DFT results

With r2SCAN+rVV10, we obtain for one triplet O2 molecule in fluorinated silica glass (SiOF) at 7 at.% F (simulated as Si36F8O68) (at the TS, bottleneck of one cell, d(center–nearest atom) = 2.51 Å in the unperturbed host, guest–host d_min = 2.64 Å for O···F) (remark: the glass is a bond-switching model; the search can miss sites where the gas takes an electron or reacts) a harmonic wavenumber of the guest with the glass held still (highest mode) of 1630 cm-1, a harmonic wavenumber of the guest with the glass held still (2nd highest mode) of 190 cm-1, a harmonic wavenumber of the guest with the glass held still (3rd highest mode) of 180 cm-1, a harmonic wavenumber of the guest with the glass held still (4th highest mode) of 130 cm-1 and a harmonic wavenumber of the guest with the glass held still (5th highest mode) of 120 cm-1.